Simulation summary

| formula | symmetry | system | method | result |
|---|---|---|---|---|
| orthorhombic In₂PbP₂ | Cmcm | uniaxial [100] strain of +1.6%, laterally clamped | GGA-PBEsol | average distance from each atom to its closest neighbor 2.579 Å; shortest In–neighbor distance in the first coordination shell 2.640 Å; longest In–X distance (X = first-shell neighbor) 3.277 Å |
| TaPtS3Se | - | sheet, -1% biaxial strain in its plane | GGA-PBEsol | average distance from each atom to its closest neighbor 2.414 Å; thickness d from the bottommost to the topmost atom 3.280 Å; shortest Ta–neighbor distance in the first coordination shell 2.330 Å; longest Ta–X distance (X = first-shell neighbor) 2.941 Å |
| orthorhombic ZrGeSi | F222 | using the TiGeSi cell parameters | r²SCAN | average distance from each atom to its closest neighbor 2.563 Å; mean bond length between the Zr site and its 10 nearest neighbours 2.735 Å |
| SnSTe | - | nanosheet, -0.5% in-plane biaxial strain | GGA-PBE | average distance from each atom to its closest neighbor 2.726 Å; thickness d from the bottommost to the topmost atom 10.60 Å; shortest Sn–neighbor distance in the first coordination shell 2.604 Å; longest Sn–X distance (X = first-shell neighbor) 2.950 Å |